DFT results

4H-SiC, nearest-neighbor O_i–B_Si pair, 4H polytype, charge -1, Cs symmetry, local vibrational mode: the 3rd highest of 5 by r2SCAN (remark: may lie within the host's longitudinal optical band) -> ¹¹B→¹⁰B isotope shift of the harmonic frequency for the defect's B atom 17.3 1/cm, harmonic wavenumber shift Δν on substituting ¹⁸O for ¹⁶O at the defect's oxygen site -2.9 1/cm, change in harmonic vibrational frequency when carbon-13 replaces one carbon-12 atom 1.42 Å from the defect's oxygen -8.8 1/cm